{"compound": "diamond(100)-2×1, clean, symmetric-dimer model", "system": "Cl atom (bonded to C of the surface) of reacted SiCl4 (split into Cl3Si (on C) and Cl (on C)), coverage = 0.99/nm2", "method": "PBEsol ΔSCF on r2SCAN+rVV10 geometries", "remark": "not checked against measurements; other products may be lower", "chemical shift ΔE_b of the chlorine 2p3/2 binding energy relative to chlorine bonded to silicon in SiCl4 vapour [eV]": -1.61}
{"compound": "cubic tantalum monocarbide", "space_group": "Fm-3m", "system": "isolated 1.16 nm thick (111) slab, atomic layers: 9, termination: Ta on both faces", "method": "DFT (r2SCAN)", "density of states at the Fermi level [states/(eV atom)]": 0.355}
{"compound": "aluminum and molybdenum co-doped tetragonal-phase HfO2 (P42/nmc), at 12.5% and 6.25% of cation sites, respectively", "system": "cell and ions relaxed to zero stress, single Hf26Al4Mo2O64 SQS cell", "method": "r2SCAN+rVV10", "remark": "this method missed its lab check; the tetragonal cell is distorted, and is tetragonal only on average", "mean static dielectric constant at fixed strain": 28.2, "smallest principal value of ε_r^S (static)": 18.1, "middle principal static relative permittivity at fixed strain": 30.2, "maximum principal value of the clamped static dielectric tensor (constant strain)": 36.4}
{"compound": "aqueous-phase deprotonation step [Sn(C3H2O4)(OH)2(H2O)2] → [Sn(C3H2O4)(OH)3(H2O)]⁻ + H⁺", "system": "ligand, in any protonation state: malonate", "method": "ωB97M-V/SMD//B3LYP-D4 with 12 explicit outer waters", "remark": "this method missed its lab check; the method's mean absolute error on like measurements is 1.6 log units", "acid ionization constant (pK_a) at 25 °C": 3.9, "standard Gibbs free energy change for the reaction at 25 °C [kJ mol⁻¹]": 22.4}
{"compound": "Ce_Zn at the 180° (21-30) domain wall in wurtzite ZnO", "system": "IDB* structure, kink-kink separation 2.5 cells, kink-mediated wall motion using the existing kinks, defect charge state q = +2, areal density 1/(89 Å²) on the wall", "method": "LDA on r2SCAN+rVV10 geometries", "remark": "not checked against measurements; one structure has almost no gap; uncorrected for its images' field, which can attract the wall", "defect-to-DW binding energy (positive means attraction) [eV]": 0.274, "absolute difference in defect energy between the two domains [eV]": 0.004}
{"compound": "alpha-Al2O3", "space_group": "R-3c", "system": "Ta on Al's site, net spin 1 μB at charge +1 and 2 μB at charge 0", "method": "hybrid DFT (HSE06)", "configuration-coordinate difference ΔQ between the q = +1 and q = 0 equilibrium geometries [amu^½ Å]": 1.20, "largest atomic displacement between the +1 and 0 charge states [Å]": 0.11}
{"compound": "an extra Sc atom in amorphous sp²-bonded BN", "system": "charge +2, Fermi level at mid-gap, mean over cells' lowest sites", "method": "DFT (r2SCAN)", "remark": "not checked against measurements; the glass is a bond-switching model; charge or spin leaves the guest in some cells; the guest binds to a flaw of the glass in some cells; the glass settled further in some cells", "E_sol vs. bulk Sc [eV]": -1.90, "solution energy relative to an isolated Sc atom [eV]": -5.91}
{"compound": "cubic ordered Mg0.25Zn0.75Se", "space_group": "P-43m", "system": "Sn_Zn, ordered alloy", "method": "r2SCAN with HSE06 band edges", "remark": "such peaks were too low in GaN", "peak photon energy emitted if electron capture by the +2 charge state is radiative [eV]": 0.86}
{"compound": "diffusion of the pair of substitutional Ru and a vacancy on Al sites along the (112)[1-10] symmetric tilt grain boundary in θ-CuAl2", "method": "DFT (r2SCAN)", "remark": "not checked against measurements; the defect's lowest form includes an antisite, and might come apart", "point-defect segregation energy from bulk CuAl2 (negative if exothermic) [eV]": -2.56}
{"compound": "Ti", "space_group": "P63/mmc", "system": "free-standing 1.07 nm diameter [0001] nanowire, 24 atoms per repeat", "method": "RPBE on rescaled r2SCAN geometries", "remark": "this method missed its lab check on elements' work functions", "work function Φ [eV]": 3.24}
{"compound": "fluorinated m-ZrO2(-111), F areal density 18.0 × 10¹⁴ cm⁻²", "system": "reaction Zr(OH)3* + F* + H2O(g) → Zr(OH)4* + HF(g) at a top Zr atom (originally bonded to 6 F; already out on the surface, 6.4 Å from its lattice site), restructured surface, 1.33 nm² supercell", "method": "r2SCAN+rVV10", "remark": "not checked against measurements; a state may be metastable; includes a rearrangement of the surface; the surface has many rebuilt forms, and lower ones may exist; the surface is metastable, as it has a lower form", "energy of reaction for ligand uptake [eV]": 0.37}
{"compound": "Pca2_1 HfO2 (001) slab in vacuum (6 cation layers)", "system": "polarization along c, 1×2 surface cell, positive and negative polar surfaces bearing 2 OH⁻ and 2 H⁺ respectively, Sm-doped (2 on Hf sites, with 1 O vacancy, per 52 Å² cell), dopants in the surface cation layer on the negative side", "method": "r2SCAN+rVV10", "remark": "not checked against measurements; sensitive to the arrangement of H; the k-mesh can miss a band edge; 4f levels left out", "ionisation potential at the negatively polarised face [eV]": 6.56, "electron affinity of the negative polar surface [eV]": 2.15}